Computed values

Formula & Space group & Theory & (ρλ)_max (worst transport axis) [×10⁻¹⁶ Ω m²] \\
\hline
Ba5Ga2Ge7 & C2/m & r2SCAN meta-GGA & 84.0 \\